(0001)-oriented Ir2Pt surface (P-3m1), 20.0 Å thick film by PBEsol => surface energy 2.93 J/m²
(111)-oriented Fe2Rh6B surface (Fm-3m), 8.9 Å thick film by PET-OMat-S (machine-learned potential) => surface energy 1.95 J/m²
(001)-oriented Rh8Co surface (I4/mmm), 5.6 Å thick film by SevenNet-0 (machine-learned potential) (remark: not the ground state) => surface energy 1.93 J/m²
Ag2Cu3Al8 (Cmmm), (110) surface, 6.8 Å film by PBEsol => surface energy 1.15 J/m²
(100)-oriented PdCu5 surface (Cmmm), 5.5 Å thick film by r²SCAN => surface energy 1.75 J/m²
(110)-oriented half-Heusler NbCoGe surface, 10.0 Å thick film by r2SCAN+rVV10 (remark: doubtful: it includes the strain energy of another functional's geometry) => surface energy 2.93 J/m²
(100)-oriented BaPdP surface (I41md), 10.9 Å thick film by MACE-MPA-0 (machine-learned potential) => surface energy 0.79 J/m²
(001)-oriented A15 Fe surface, 9.4 Å thick film by HSE06 (remark: doubtful: it includes the strain energy of another functional's geometry) => surface energy 1.99 J/m² [lab value: Fe (phase not stated): mean surface energy = 2.08 J/m² (at melting point)]
(100)-oriented Ga6PAs5 surface (C2), 6.0 Å thick film by PBEsol+D3(BJ) (remark: doubtful: it includes the strain energy of another functional's geometry) => surface energy 1.01 J/m²
(010)-oriented TiMoTaC3 surface (C2/m), 9.3 Å thick film by MACE-MPA-0 (machine-learned potential) => surface energy 2.97 J/m²
(110)-oriented TiTcCoSn surface (F-43m), 6.5 Å thick film by PBEsol => surface energy 2.16 J/m²
(010)-oriented Zr2CoSi2 surface (C2/m), 7.7 Å thick film by HSE06 (remark: doubtful: it includes the strain energy of another functional's geometry) => surface energy 2.64 J/m²